Calculated properties

## Ag3TaS4 [P-43m], interstitial Ag
hybrid DFT (HSE06) results
transition level ε(+1/0) measured from the VBM: 2.03 eV
transition level ε(+1/0) measured down from the CBM: 0.75 eV
transition level ε(0/-1) measured from the VBM: 2.69 eV
transition level ε(0/-1) measured down from the CBM: 0.09 eV